First-principles data

At the ωB97M-V/SMD//B3LYP-D4 level, the Ge–H bond-breaking reaction between the OH⁻ anion and the Ge model cluster GeH(GeH<sub>3</sub>)F-H with water as solvent (3 further explicit waters, etchant at 1 mol/L, associative path) (remark: this method missed its lab check; no saddle was found, so a constrained structure stands in for it; in ωB97M-V/SMD it lies below a neighboring minimum, so is no barrier from that side) shows a relative Gibbs energy of TS1 (Ge-O formation, 25 °C, separated reactants taken as zero) of 29.6 kJ mol⁻¹.
At the optB88-vdW//rev-vdW-DF2 level, cobalt monosilicide (110) (P2<sub>1</sub>3) (outer planes as cut: CoSi/Co/Co/CoSi at depths of 0.0/0.7/0.9/1.6 Å) (remark: not checked against measurements) shows a surface energy γ (at mid-range chemical potentials) of 2.58 J/m2.
According to detailed balance with unit sticking on r2SCAN+rVV10//rev-vdW-DF2, AlH<sub>2</sub>(CH<sub>3</sub>) on Al-terminated Al<sub>3</sub>Ta(110) (remark: the same calculation in rev-vdW-DF2 missed its lab check on binding energies) has a base-10 logarithm of the desorption rate constant in s⁻¹ at 200 °C of -7.6, a base-10 logarithm of the desorption rate constant in s⁻¹ at 300 °C of -3.2 and a base-10 logarithm of the desorption rate constant in s⁻¹ at 400 °C of -0.2.
According to B3LYP-D4/C-PCM, the aqueous cleavage of the Si-H bond of Si(BH3⁻)(SiH3)(OH)-H (a cluster model of silicon with boron) by HF2⁻ (3 further explicit waters, etchant at 1 mol/L, direct path with no adduct) (remark: this method missed its lab check; continuum solvation is poor at so high a charge) has a ΔG at 25 °C from the lower to the upper of the two points defining the ωB97M-V barrier of 111.2 kJ mol⁻¹.
According to BEEF-vdW on rev-vdW-DF2 geometries, an ordered monolayer of the phosphonic acid C12H27O3P (R-PO(OH)2 → RPO3H* + ½ H2, R = dodecyl) on bare (0001)-oriented cobalt surface (3.81 molecules per nm², 1 per cell) (remark: this kind of calculation missed its lab check; such changes were mostly too negative) has a coating-induced work function change of -1.33 eV.
At the r2SCAN+rVV10 level, a free-standing (110) slab of polar orthorhombic (Pca21) HfO<sub>2</sub> with 8 cation layers (polar axis c, with 3 H2O taken up on each face per 36 Å² cell) (remark: not checked against measurements) shows an avg. bond length (cation layer no. 1 from the surface, top/bottom avg.) of 2.125 Å, an avg. bond length (cation layer no. 2 from the surface, top/bottom avg.) of 2.122 Å, an avg. bond length (cation layer no. 3 from the surface, top/bottom avg.) of 2.130 Å and an avg. bond length (cation layer no. 4 from the surface, top/bottom avg.) of 2.129 Å.
According to PBE0-D3(BJ)//ωB97X-D3(BJ), the gas-phase DEA reaction AlClBr + e⁻ → AlCl⁻ + Br (remark: not checked against measurements) has a reaction threshold energy from thermochemistry at 0 K of 2.20 eV.
According to DFT (r2SCAN), a Ga atom (with a share of the trapped electrons; neighbours O at 1.89, 1.90 and 1.93 Å; nearest metal In at 2.61 Å; 1.55 Å from the defect) at an O vacancy (charge 0; the missing O was bonded to 1 In and 2 Ga; nearest metals In at 1.1 Å, Ga at 1.5 Å, Ga at 3.2 Å, Ga at 3.3 Å and Ga at 3.4 Å) in amorphous mixed oxide of indium, gallium and zinc in the atomic proportions 1:4:1 (remark: not checked against measurements; a learned potential made the glass; includes a lasting rearrangement of the glass; with the core hole its sign may differ) has an initial-state chemical shift of the Ga 1s binding energy from its mean in the defect-free film of 0.58 eV and a ΔE<sub>B</sub>(Ga 1s, initial state) with respect to the same site in the defect-free cell of -0.12 eV.